Computed values

Ru_Mo–H_ad complex in free-standing monolayer 2H-MoS2
functional: r²SCAN+rVV10
remark: not checked against measurements
binding energy (positive if they attract) (between neutral defects): 1.37 eV

Cl on Se's site beside Cl on Se's site across the layer in free-standing monolayer 2H-WSe2
functional: r²SCAN+rVV10
remark: not checked against measurements
binding energy (positive if they attract) (between neutral defects): 0.61 eV